Calculated properties

Q: What does MS-B86bl give for HfZrTi2N4 (110) in P4mm, no. 99 (6.6 Å thick)?
A: The density of states within about 0.2 eV of the Fermi level is 0.341 states/eV per atom.

Q: What does HISS give for Ga substituting for Sn (6-fold site) in Nb10Sn7 in P-31m (1 in 14)?
A: The density of states within about 0.4 eV of the Fermi level is 0.435 states/eV per atom.